Computed values

compound & system & theory & remark & quadrupole coupling C_Q of ¹⁷O [MHz] \\
\hline
low-density amorphous InGaZnO$_{4}$ (5.53 g/cm³) & O atom (bonded to 1 In, 1 Ga and 2 Zn at 1.85 to 2.14 Å), defect-free quenched configuration #3 & HSE06 on r2SCAN geometries & such values missed their lab check; a learned potential made the glass & -2.18 \\